A Sb-for-B substitution (SbB) in cubic boron arsenide in No. 216 (neutral) was studied in HSE06 (partly with r2SCAN force constants) + T-matrix and Boltzmann transport (remark: the same calculation in r2SCAN missed its lab check; rough, as it's largely extrapolated to long waves; rough, as its electronic state depends on the k-points; rough, as an atom is too loosely held to be harmonic; the force constants are rough), where its lattice thermal conductivity at 300 K (1e21 defects/cm³) equals 18.4 W/(m K).

Within transition-state theory on ωB97M-V//r2SCAN+rVV10, the reaction Ru(tmm)(CO)3 → RuC7H6O3* (in which its C bonds to the surface's O; Ru(tmm)(CO)3 = tricarbonyl(trimethylenemethane)ruthenium) on hydroxylated ($\bar{1}$11) surface of monoclinic ZrO$_2$, with 4.5 bridging OH groups per nm² (1.33 nm² cell, gas at 10 Pa) (remark: r2SCAN+rVV10 missed its lab check on sticking probabilities; the product can fall back, so it assumes a further step that takes 1 s; with estimated vibrations) is found to have a log10 of the net rate per site in s⁻¹, ignoring competing reactions (150 °C) of -8.0, a log10 of the net rate per site in s⁻¹, ignoring competing reactions (250 °C) of -9.2, a log10 of the net rate per site in s⁻¹, ignoring competing reactions (350 °C) of -9.9 and a log10 of the net rate per site in s⁻¹, ignoring competing reactions (450 °C) of -10.5.

Within rev-vdW-DF2//r2SCAN+rVV10, the reaction O-H* + ZrCl4 → O-ZrCl3* + HCl (first ligand exchange) on hydroxylated alpha-Al$_2$O$_3$ (0001) surface with 15.3 bridging OH groups per square nanometre (1.37 nm² cell) (remark: r2SCAN+rVV10 missed its lab check on barriers; other bonds change too) is found to have a reverse barrier (from the adsorbed products) of 0.84 eV.

An O atom (bonded to 3 In and 1 Ga; 3.60 Å from the defect) at an O vacancy holding two H (charge +2; as one H on metal and a hydroxyl; the missing O was bonded to 1 In, 2 Ga and 1 Zn; nearest metals Ga at 1.7 Å, Ga at 2.2 Å, In at 2.4 Å, Zn at 2.5 Å and Zn at 3.6 Å) in amorphous phase of In-Ga-Zn-O with 1:2:1 cation stoichiometry was studied in DFT (r2SCAN) (remark: such values missed their lab check; a learned potential made the glass), where its quadrupole coupling C_Q of ¹⁷O equals -2.72 MHz and its field-gradient asymmetry η equals 0.87.

Within DFT (PBEsol), SrBi3 in Pm-3m (r2SCAN structure) (remark: without dispersion, so weakly bound layers or chains may lie too far apart) is found to have a ballistic conductance per area (across the (001) plane) of 0.566 ×10¹⁵ S/m², a ballistic conductance per area (across the (110) plane) of 0.562 ×10¹⁵ S/m² and a ballistic conductance per area (across the (111) plane) of 0.576 ×10¹⁵ S/m².

ZrO$_2$ in the polar orthorhombic Pca2_1 structure with Ga replacing 6.25% and Sc replacing 6.25% of the cations, charge-balanced by vacancies on 3.12% of the O sites (stress-free, one quasi-random Zr28Ga2Sc2O62 cell, single domain, axis 1 the long one and 3 along the polarization as counted from fluorite) was studied in DFT-LDA (remark: not checked against measurements; the polar phase is strongly distorted; uncertain, as one strain is very soft; functionals disagree widely), where its piezoelectric constant d33 equals -23.8 pm/V.

An In atom (bonded to 5 O; to 6 O without the defect; 3.33 Å from the defect) at an O vacancy holding one H (charge +1; as H on metal; the missing O was bonded to 2 In and 1 Zn; nearest metals In at 1.9 Å, In at 2.0 Å, In at 3.2 Å, Zn at 3.4 Å and In at 3.4 Å) in amorphous InGaZnO4 of low density (5.53 g/cm³) was studied in DFT (r2SCAN) (remark: such values missed their lab check, which had only other elements; a learned potential made the glass; includes a lasting rearrangement of the glass), where its quadrupole coupling C_Q of ¹¹⁵In equals -108 MHz and its field-gradient asymmetry η equals 0.76.

aqueous [Pd(NH3)(H2O)3]²⁺ (square planar, singlet) was studied in B3LYP-D4/C-PCM with no outer waters, where its highest harmonic wavenumber equals 3777 cm-1.

the aqueous equilibrium C3H4O4 ⇌ C3H3O4⁻ + H⁺ (ligand, in any protonation state: malonate) was studied in ωB97M-V/SMD//B3LYP-D4 with 12 explicit outer waters plus a DLPNO-CCSD(T) correction found without them (remark: the method's mean absolute error on like measurements is 1.0 log units; a structure keeps a stray imaginary mode), where its pKa at 25 °C equals 2.9.

the gas-phase reaction MoEt5 → MoEt4 + Et was studied in a collision-limit estimate on r2SCAN-D4//PBE0-D3(BJ) (remark: not checked against measurements; at the collision or kT/h limit), where its log10 of an upper bound on the high-pressure rate constant in s⁻¹ (400 °C) equals 13.1.

the aqueous cleavage of the Si-O bond of Si(OH)3-OSiF3 (a cluster model of SiO2) by HF with H3O⁺ (3 further explicit waters, etchant at 1 mol/L, its parts already together, associative path) was studied in LC-ωPBE-D3(BJ)/SMD//B3LYP-D4 (remark: this method missed its lab check), where its Gibbs energy barrier at 25 °C (largest rise from the reactants or any minimum reached first) equals 51.7 kJ/mol and its log10 of the Eyring rate per bond in s⁻¹ (25 °C, 1 mol/L of preassociated etchant) equals 3.7.

An Al-for-Si substitution (AlSi) in hafnon (hafnium silicate) (charge 0, spin 1/2, about Cs symmetry, nucleus: O with 1 Si at 1.63 Å and 2 Hf at 2.12 to 2.27 Å, 2.8 Å from the atom with the most spin, mean of 2 alike) was studied in hybrid DFT (HSE06) (remark: a lower, rearranged state exists), where its isotropic ¹⁷O hyperfine coupling a equals -2.74 MHz, its axial ¹⁷O hyperfine coupling b (A∥ = a + 2b) equals -3.29 MHz, its quadrupole coupling eQVzz/h of ¹⁷O equals -2.65 MHz, its field-gradient asymmetry η equals 0.84, its net spin on the atom (in its Voronoi cell) equals 0.016 electrons and its net p spin on the atom (in its PAW sphere) equals 0.015 electrons.

N on O's site in amorphous In-Ga-Zn oxide (In:Ga:Zn = 4:1:1) (at an O site originally bonded to In at 2.12 Å, In at 2.15 Å, In at 2.17 Å, In at 2.20 Å) was studied in HISS (remark: a learned potential made the glass; not checked against measurements, and a related check on crystals missed; a single hole may be bound too weakly; one site in one model), where its transition level below conduction band (+1/0) equals 0.87 eV, its transition level below conduction band (0/-1) equals 1.43 eV, its transition level above valence band (+1/0) equals 2.11 eV and its transition level above valence band (0/-1) equals 1.55 eV.

Within a mean-field microkinetic model on rev-vdW-DF2 (worse than guessing on published processes), thermal ALD of MoSi2 on Si-terminated tetragonal MoSi2(112) from MoCl4, then SiH3Cl (doses: 10 Pa for 2 s then 100 Pa for 10 s, with 5 s purges) (remark: this model missed its lab check; some by-products' volatility is assumed; saturation is unsure, as dense layers rebuild the surface; self-limited growth; the amount may depend on the film's assumed reach) is found to have a net Mo growth per cycle (300 °C) of 4.4 atoms/nm², a net Si growth per cycle (300 °C) of 7.9 atoms/nm², a net Mo growth per cycle (400 °C) of 13 atoms/nm² and a net Si growth per cycle (400 °C) of 26 atoms/nm².

CH3NH adsorbed on Ru(10-15) was studied in r2SCAN+rVV10//rev-vdW-DF2 (remark: the same calculation in rev-vdW-DF2 missed its lab check), where its formation energy (against CH4(g), NH3(g) and H2(g)) equals -0.40 eV.

Co on Ga's site in zinc-blende GaP in F-43m (with the pure elements as reservoirs) was studied in hybrid DFT (HSE06) (remark: a hybrid suits this metal reservoir poorly; not checked against measurements), where its formation energy with Fermi level in mid gap equals 0.44 eV, its most stable charge with Fermi level in mid gap equals -1 e, its formation energy with Fermi level at valence band top (charge 0) equals 1.33 eV, its formation energy with Fermi level at valence band top (charge -1) equals 1.57 eV and its formation energy with Fermi level at valence band top (charge -2) equals 3.79 eV.

A substitutional O impurity (OC) in cubic carbon in No. 227 (charge -2) was studied in DFT (r2SCAN), where its on-site force constant of O (softest direction) equals 10.7 eV/Å², its on-site force constant of O (intermediate direction) equals 29.0 eV/Å² and its on-site force constant of O (stiffest direction) equals 53.5 eV/Å².

Within PBE0-D3(BJ)//ωB97X-D3(BJ), the product complex of the gas-phase reaction Hf(N(CH3)2)3Cp + HOSiH2OSiH2OH → Hf(OSiH2OSiH2OH)(N(CH3)2)2Cp + HN(CH3)2 (singlet; second reactant: a molecular model of a pair of neighbouring silanols; surface modeled: silica) (remark: not checked against measurements) is found to have an enthalpy at 298 K relative to the separated reactants of -173.3 kJ/mol.

gaseous Se(iBu)2 was studied in PBE0-D3(BJ), where its dipole moment equals 1.63 D, its HOMO energy equals -5.96 eV, its computed HOMO-LUMO gap equals 5.71 eV, its zero-point energy equals 642.9 kJ/mol, its standard entropy at 298 K equals 461 J/(mol K) and its harmonic wavenumber of the strongest infrared band equals 3118 cm-1.

Within optB88-vdW//r2SCAN+rVV10, Mo(C6H6)2 adsorbed on a full inhibitor layer of acetylacetone (enol) (bound by Hacac → C5H7O2* + ½ H2; 3.3 per nm²) on bare molybdenum(110) (1.54 nm² cell) (remark: not checked against measurements; a structure isn't fully relaxed) is found to have a molecular adsorption energy (negative if bound) of -0.67 eV.

the oxidation by aqueous HOCl of the Si–Si bond in silicon modeled as a Si(SiH$_3$)F$_2$–SiH$_3$ cluster (3 further explicit waters, etchant at 1 mol/L, multistep oxidation) was studied in ωB97M-V/SMD//B3LYP-D4 (remark: this method missed its lab check), where its electronic energy of the reactant complex relative to the separated reactants equals -33.8 kJ/mol, its electronic energy of the first transition state relative to the separated reactants (Si-O forms and H transfer) equals -16.4 kJ/mol, its electronic energy of the intermediate relative to the separated reactants (adduct) equals -25.2 kJ/mol, its electronic energy of the second transition state relative to the separated reactants (Si-O forms, Si-Si breaks and O-Cl breaks) equals 5.1 kJ/mol and its electronic energy of the product complex relative to the separated reactants equals -531.2 kJ/mol.

Within r2SCAN+rVV10//rev-vdW-DF2, SiFI3(ads) → SiFI2(ads) + I(ads) on Si-terminated TaSi2(10-12) (remark: not checked against measurements; the surface itself rearranges) is found to have a reaction energy (each species adsorbed separately) of -1.65 eV.

An In atom (neighbours O at 2.11, 2.15, 2.21, 2.21 and 2.22 Å; nearest metal Ga at 3.13 Å; 2.25 Å from the defect) at an O vacancy (charge +1; the missing O was bonded to 3 In and 1 Zn; nearest metals In at 2.0 Å, Zn at 2.1 Å, In at 2.3 Å, In at 2.3 Å and In at 3.7 Å) in amorphous In-Ga-Zn oxide (In:Ga:Zn = 2:1:1) was studied in LAK on r2SCAN geometries (remark: not checked against measurements; a learned potential made the glass; it may ionize in a larger cell; the isotropic part lacks core polarization; this form is never the stable one in HSE06), where its isotropic ¹¹⁵In hyperfine coupling equals 529 MHz, its principal ¹¹⁵In hyperfine value (smallest in size) equals 508 MHz, its principal ¹¹⁵In hyperfine value (middle in size) equals 510 MHz and its principal ¹¹⁵In hyperfine value (largest in size) equals 569 MHz.

The H interstitial paired with the H interstitial (H$_{i}$–H$_{i}$) in α-calcium fluoride (charge 0, atom: Ca with 8 F at 2.34 to 2.38 Å and 1 H at 2.55 Å, 2.5 Å from the defect) was studied in PBEsol ΔSCF on r2SCAN geometries (remark: such values missed their lab check, which had only other elements), where its core-level Ca 2p binding-energy shift (relative to the perfect crystal) equals 0.09 eV.

Within DD-RSH-CAM + a hydrogenic model with r2SCAN's band mass, the Li interstitial (Li$_{i}$) in CuAu-ordered Ga$_{0.5}$Al$_{0.5}$As in No. 115 (an ordered alloy) (remark: a lower state may be missing; this method missed its lab check) is found to have a transition level above valence band (+1/0) of 2.02 eV and a transition level below conduction band (+1/0) of 0.02 eV.

A F-for-C substitution (FC) in beta-silicon carbide (3C polytype, charge +2, spin 1/2, about C3v symmetry, nucleus: C with 4 Si at 1.88 to 1.89 Å, 3.57 Å from the atom with the most spin, mean of 3 alike) was studied in r2SCAN on HSE06 geometries (remark: probably depends on the cell's size), where its net spin on the atom (in its Voronoi cell) equals 0.002 electrons.

TiO$_2$ (anatase, 8 f.u. cell, 3 Te in place of Ti) (one quasi-random cell, stress-free, space group P1, the ideal anatase cell's axes a ≤ b) was studied in DFT-LDA (remark: not checked against measurements; the anatase cell is partly reconstructed; the cell is polar, so this may be a frozen ferroelectric's response; includes local shifts around the defects), where its ionic polarization from formal charges equals 12.3 μC/cm².

Within r2SCAN+rVV10//rev-vdW-DF2, AlHBr adsorbed on the W(110) surface (remark: the same calculation in rev-vdW-DF2 missed its lab check; some starts fell apart, so it may be short-lived) is found to have a formation energy (against Al(s) and HBr(g)) of -3.34 eV.

Within RPBE//r2SCAN+rVV10, the reaction O-H* + SiHCl3 → O-SiHCl2* + HCl (first ligand exchange) on amorphous SiO$_2$ surface with an OH density of 4.1 nm⁻² (1.45 nm² cell) (remark: r2SCAN+rVV10 missed its lab check on barriers; one patch of a glass that a learned potential made) is found to have an activation barrier (from the adsorbed state) of 0.88 eV, a transition-state energy (relative to the separated reactants) of 1.20 eV, a reverse barrier (from the adsorbed products) of 1.13 eV and an overall barrier (largest rise from any state to a later one, desorption included) of 1.20 eV.

Within r2SCAN+rVV10, the reaction AsCl3(g) → AsCl2* + Cl* (dissociative adsorption) at the two atoms of one dimer (bare Si and bare Si) on otherwise chlorine-covered silicon (001)-(2×1) surface (2.36 nm² cell) (remark: this method missed its lab check on barriers; no saddle was found) is found to have an activation barrier (from the start of the path) of 0.00 eV.

Eu-doped tetragonal (P42/nmc) Hf$_{0.5}$Zr$_{0.5}$O$_2$ with Eu on 6.25% of cation sites and compensating vacancies on 1.56% of O sites (stress-free, one quasi-random Hf15Zr15Eu2O63 cell) was studied in r2SCAN+rVV10, where its effective coordination number of O equals 3.4 and its mean bond length of O equals 2.152 Å.

the reaction Cu(cyclo[CH2CH2CHCHCH2CHCHCH])* → Cu* + cyclo[CH2CH2CHCHCH2CHCHCH]* on Al-terminated θ-CuAl2(001) was studied in harmonic transition-state theory on optB88-vdW//rev-vdW-DF2 (remark: the same calculation in rev-vdW-DF2 missed its lab check on barriers; the saddle has no imaginary mode on a rigid slab; the surface itself rearranges), where its log10 of the forward rate constant in s⁻¹ (200 °C) equals 8.4, its log10 of the forward rate constant in s⁻¹ (300 °C) equals 9.2 and its log10 of the forward rate constant in s⁻¹ (400 °C) equals 9.8.